First-principles data

CaPd4Ga6 [P-6m2], Pt_Pd (9-fold site), substitution level 1/12 / HSE06 / substitution energy E_sub: -0.35 eV
CaPd4Zn2 [I4/mmm] / PET-OMAD-S (machine-learned potential) / Voigt–Reuss–Hill shear modulus: 25.26 GPa / modulus of elasticity (Hill average): 70.93 GPa / elastic stiffness constant C11: 145.7 GPa / elastic stiffness constant C12: 133.5 GPa / elastic stiffness constant C13: 85.92 GPa / elastic stiffness constant C33: 204.2 GPa
La2Cu3Al(10-10) [P63/mmc], 9.6 Å thick / vdW-DF2 (remark: doubtful: it includes the strain energy of another functional's geometry) / surface energy γ: 0.90 J m⁻²
SrAg4Zn [P3m1], Ca_Sr, substitution level 1/9 / PBEsol / substitution energy E_sub: 0.09 eV